Simulation summary

We ran DFT (r2SCAN) on InSn3 in P21/m and found that its nearest neighbours (Sn–Sn) is 3.04 Å and its nearest neighbours (In–Sn) is 3.06 Å. When Y₃Al₄Ge₂ in No. 12 is calculated with DFT (r2SCAN), the permittivity at 633 nm (ε1) is -0.55 and the permittivity at 633 nm (ε2) is 26. When Ca3LaBi3 in P213 is calculated with hybrid DFT (HSE06), the calculated band gap is 1.06 eV. When Sr₂RhTaO₆ in No. 225 is calculated with DFT (r2SCAN), the mean Bader basin volume (Sr) is 16.0 Å³, the mean Bader basin volume (Rh) is 11.1 Å³, the mean Bader basin volume (Ta) is 8.7 Å³ and the mean Bader basin volume (O) is 12.3 Å³. We ran r2SCAN+rVV10 on C₂₀H₃₄N₆NiO₄ in No. 2 and found that its electrons per atom (filled shells, N 2p) is 3.5, its band centre from the valence band top (filled shells, N 2p) is -5.72 eV, its electrons per atom (filled shells, H 1s) is 0.6, its band centre from the valence band top (filled shells, H 1s) is -6.52 eV, its electrons per atom (filled shells, Ni 3d) is 8.3 and its band centre from the valence band top (filled shells, Ni 3d) is -2.01 eV. When C₆H₈Na₂O₁₁S₂ in No. 2 is calculated with r2SCAN+rVV10, the elastic constant (C11) is 56.8 GPa, the elastic constant (C12) is 10.0 GPa, the elastic constant (C13) is 13.3 GPa, the elastic constant (C22) is 66.8 GPa, the elastic constant (C23) is 17.7 GPa and the elastic constant (C33) is 62.2 GPa. When Hf₂FePd in No. 123 is calculated with DFT (r2SCAN), the plasma frequency is 4.21 eV, the rms Fermi velocity is 4.58 ×10⁵ m/s, the resistivity times mean free path is 13.5 ×10⁻¹⁶ Ω m², the lowest plasma frequency is 2.74 eV, the highest plasma frequency is 4.78 eV and the resistivity times mean free path along best axis is 10.9 ×10⁻¹⁶ Ω m². When SrYPd₄In₂ in No. 187 is calculated with DFT (r2SCAN), the resistivity times mean free path along worst axis is 27.3 ×10⁻¹⁶ Ω m². When La₃Cu₂Sn₄ in No. 12 is calculated with DFT (r2SCAN), the colour CIELAB (L*) is 73, the colour CIELAB (a*) is 2, the colour CIELAB (b*) is 0.00 and the colour CIELAB (C*) is 2. When LaAcAg2Ge2 in P-3m1 is calculated with hybrid DFT (HSE06), the calculated band gap is 0.00 eV. When Cu₂AgZn₆ in No. 12 is calculated with DFT (r2SCAN), the shear modulus is 38.1 GPa, the Young's modulus is 103 GPa, the Poisson ratio is 0.35, the density is 8.48 g/cm³, the hydrostatic bulk modulus is 112 GPa and the universal anisotropy index is 6.1. When MnSbO₄ in No. 109 is calculated with r2SCAN+U, the mean Bader charge (Mn) is 1.90 e, the mean Bader charge (Sb) is 3.11 e and the mean Bader charge (O) is -1.25 e.